Simulation summary

compound	symmetry	functional	optical dielectric constant (real part, 633 nm)	absorptive part ε<sub>2</sub> of the complex permittivity for 633 nm light
Sc<sub>5</sub>Au<sub>4</sub>In	P4/mmm	DFT (r2SCAN)	-1.0	9.7
Ba<sub>2</sub>Pd<sub>5</sub>Ga<sub>4</sub>	Fmmm	DFT (r2SCAN)	-7.0	12
La<sub>3</sub>Ni<sub>2</sub>Rh<sub>7</sub>	R-3m	DFT (r2SCAN)	-8.7	26
VCoB	Cmcm	DFT (r2SCAN)	3.8	23
RhIr<sub>4</sub>Al<sub>5</sub>	P4/mmm	DFT (r2SCAN)	1.7	15
YRhSbO	P4/nmm	DFT (r2SCAN)	13	12
SrPd<sub>3</sub>Bi<sub>3</sub>	P6<sub>3</sub>/m	r2SCAN+rVV10	-2.7	17
PtGe<sub>4</sub>	P4/nbm	DFT (r2SCAN)	-7.3	35
NbPdSi	Pnma	DFT (r2SCAN)	6.5	23
Y<sub>3</sub>Al<sub>2</sub>Sn<sub>2</sub>	Immm	DFT (r2SCAN)	7.9	20
Ca<sub>2</sub>TiPt<sub>3</sub>Si<sub>4</sub>	P-4m2	DFT (r2SCAN)	-3.3	26
CaHfTiPt<sub>2</sub>	I-4m2	DFT (r2SCAN)	2.2	13
Y<sub>2</sub>Ni<sub>3</sub>AuGe<sub>4</sub>	P-4m2	DFT (r2SCAN)	-1.8	13
PaCoGeH	P-6m2	DFT (r2SCAN)	6.1	28
LiZrPd	P4/nmm	DFT (r2SCAN)	1.1	20
Co<sub>2</sub>TiIn	Fm-3m	DFT (r2SCAN)	13	24
Pd<sub>6</sub>SnTeS	I4mm	DFT (r2SCAN)	-9.9	20
Ta2NbRh	P4/mmm	DFT (r2SCAN)	-8.8	27
YPd<sub>3</sub>S<sub>4</sub>	Pm-3n	DFT (r2SCAN)	12	14
Y8C3NS4	R-3m	DFT (r2SCAN)	7.7	5.5
Mn<sub>2</sub>Ru	Fd-3m	DFT (r2SCAN)	4.8	35
CoInSn	F-43m	DFT (r2SCAN)	-1.6	18
Mg2Ir2Sn	C2/c	DFT (r2SCAN)	3.9	19
Y<sub>2</sub>MgSn<sub>2</sub>	Immm	DFT (r2SCAN)	5.3	17